First-principles data

Compound	Symmetry	System	Theory	Remark	Surface energy σ [J/m²]	lab value
Cu<sub>2</sub>HfS<sub>2</sub>Se (100) surface	C2/m	9.2 Å thin film	r2SCAN+SOC	doubtful: it includes the strain energy of another functional's geometry	0.33	-
TiW<sub>4</sub> (100) surface	I4/m	10.6 Å thin film	EAM (force field)	-	2.42	-
CuPd<sub>2</sub>Pt (110) surface	Cmcm	10.8 Å thin film	PET-OMAD-S (machine-learned potential)	-	2.12	-
InAs	P42/mnm	(001) surface, 6.5 Å film	PBEsol	-	0.54	InAs (F-43m): surface energy = 0.43 J/m² (single crystal, (110) face, indentation)
CaGe<sub>2</sub>LaPd<sub>4</sub> (11-20) surface	P-6m2	6.5 Å thin film	PBEsol	-	1.14	-
YInV2O8	I-4m2	(100) surface, 7.0 Å film	r²SCAN	-	0.60	-
AlBa<sub>3</sub>N<sub>3</sub> (0001) surface	P6<sub>3</sub>/m	11.1 Å thin film	r2SCAN+D3(BJ)-ATM+SOC	-	0.55	-
CaCuScSe<sub>3</sub> (001) surface	P2<sub>1</sub>/m	16.9 Å thin film	PBEsol	-	0.38	-